Simulation summary

Crystal; Space group; System; Functional; Computed E_g (direct) [eV]; experimental value
brookite titania; Pbca; +1.5% (100) biaxial strain; DFT (PBEsol); 2.403; unstrained TiO2 (brookite, Pbca): band gap 3.2 eV